Calculations on Ti3FeS6 (R-3, rhombohedral) with mBEEF yield an electronic density of states near the Fermi level (within about 0.2 eV) of 0.429 states/eV per atom.